Crystal	Space group	Case	Method	Lattice constant a [Å]	Lattice constant c [Å]	Density [g/cm³]	Mean distance to the nearest neighbour [Å]	Shortest distance from Ca to its first shell of neighbours [Å]	Longest distance from Ca to its first shell of neighbours [Å]
Ca₃Ga₂O₅Cl₂	I4/mmm	-2% [110] uniaxial strain	PBE+D3(BJ)	3.797	23.38	4.046	2.215	2.396	2.896